DFT results

Within RPBE//rev-vdW-DF2, the SiClF* → SiF* + Cl* step on the Ni-terminated δ-Ni₂Si(100) slab (axes b < a < c) is found to have an energy barrier for the surface reaction from the adsorbed initial state of 0.17 eV.
The reaction [C5H13O2Si]* + Ru(tmm)(CO)3 → [C5H13O2Si]Ru(tmm)(CO)2* + CO (Ru(tmm)(CO)3 = tricarbonyl(trimethylenemethane)ruthenium) at a full inhibitor layer of trimethoxy(propyl)silane (bound by Si(nPr)(OMe)3 + H* → SiC5H13O2* + CH4O; 2.8 per nm²), less one molecule per cell, on amorphous SiO₂ with 4.1 OH/nm² (1.45 nm² periodic slab model) was studied in rev-vdW-DF2//r²SCAN+rVV10 (remark: not checked against measurements; an unconfirmed saddle; one patch of a glass that a learned potential made; the slab has a lower form), where its transition-state energy relative to the separated reactants equals 1.37 eV and its reaction barrier from the adsorbed state equals 2.14 eV.